Formula	Case	Theory	Remark	Result
amorphous InGaZnO4 of low density (5.53 g/cm³)	Zn atom (bonded to 4 O; 2.68 Å from the defect) at interstitial H (charge -1; as a hydroxyl; nearest metals Zn at 2.4 Å, Zn at 2.5 Å, Zn at 2.7 Å, In at 3.2 Å and Ga at 3.3 Å)	LAK on r2SCAN geometries	such values missed their lab check; a learned potential made the glass; it may ionize in a larger cell; metals trap two of the electrons, and in HSE06 such forms are almost never as stable as charge +1; includes a lasting rearrangement of the glass	C_Q(⁶⁷Zn) -12.2 MHz
the first transition state in the aqueous cleavage of the Si-O bond of Si(OSiH3)2(CH3)-OSiH3 (a cluster model of a low-k organosilicate) by HF with acetic acid	3 further explicit waters, etchant at 1 mol/L, its parts already together, associative path; at this point: Si-F forms and 2 H transfers	ωB97M-V/SMD//B3LYP-D4	-	Wiberg bond index of the Si–O bond to the leaving group 0.61; IAO-derived charge of the silicon center 1.79 e; IAO charge on the leaving O -1.01 e; Wiberg bond order (WBO) of the forming silicon–fluorine bond 0.18
decomposition of adsorbed CCN to adsorbed CN and adsorbed atomic carbon over the Ni-terminated (100) surface of δ-Ni2Si (lattice constants b < a < c)	-	RPBE//rev-vdW-DF2	-	ETS − EIS, with the adsorbed reactant as initial state 1.14 eV
the product complex of the gas-phase ligand exchange IrF6 + SiH2Cl2 → IrHF5 + SiHCl2F	quartet	r2SCAN-D4//ωB97X-D3(BJ)	not checked against measurements; strong spin-orbit coupling is left out	enthalpy minus the summed enthalpies of the isolated reactants, all at 298 K -146.1 kJ/mol